Calculated properties

Task: estimate the r2SCAN ΔSCF on r2SCAN+rVV10 geometries result for a surface Cu atom (bonded to 9 Cu, and to N of the adsorbate; 0.1 Å above the adsorbate-free surface's top heavy atom; one of 3 alike) beside adsorbed atomic N on bare Cu(111) (coverage 1.14 per nm²).
Answer: core-level Cu 2p3/2 binding energy (from the Fermi level, calibrated to one measured line) 932.76 eV, core-level Cu 2p3/2 binding-energy shift (relative to the substrate's own line) -0.04 eV, initial-state part of the Cu 2p3/2 shift (relative to the substrate's own line) 0.38 eV and final-state (screening) part of the Cu 2p3/2 shift (relative to the substrate's own line) -0.42 eV